When Si4CGe3 (Amm2) (-1.5% uniaxial strain along [100]) is calculated with DFT (PBEsol), the lattice parameter along the a axis is 3.654 angstrom, the lattice constant b is 7.483 angstrom, the unit-cell edge length c is 10.60 angstrom, the density is 3.922 g/cm^3, the average distance from each atom to its closest neighbor is 2.161 angstrom and the d_min(Ge–first shell) is 2.297 angstrom.
When FePtO3 (No. 63) (4 GPa) is calculated with DFT (PBE), the lattice parameter along the a axis is 3.060 angstrom, the lattice constant b is 9.634 angstrom, the unit-cell edge length c is 6.948 angstrom, the density is 9.693 g/cm^3, the average distance from each atom to its closest neighbor is 2.052 angstrom and the mean Fe-site bond distance (CN = 2) is 2.068 angstrom.